Calculated properties

According to PBEsol ΔSCF on r²SCAN+rVV10 geometries, a Zn atom (in C2H5Zn; bonded to C, and to 2 O of the surface) of the adsorbed product of the step O-H* + ZnEt2 → O-ZnEt* + C2H6 on hydroxylated cubic bixbyite Y2O3(111) (3.1 bridging OH/nm²) (adsorbed at an areal density of 0.52/nm²) (remark: not checked against measurements; the product may have lower forms) has a Zn 2p3/2 binding energy shift with respect to the Zn atom bonded to 2 C in ZnEt2 vapour of -2.49 eV.